First-principles data

## Be3ZnSe3Te [Pm]
r2SCAN+SOC results
average volume per atom: 19.9 Å³/atom

## Ga5NAs4 [Imm2]
r²SCAN results
remark: without LO-TO splitting
highest-frequency Γ mode without LO–TO splitting: 574 1/cm

## Sr3Sc2O5S [P4/mmm], +1.5% (001) biaxial strain
M08-HX results
computed minimum direct energy gap: 6.791 eV

## B4N2PAs [P3m1]
r2SCAN+SOC results
average volume per atom: 9.2 Å³/atom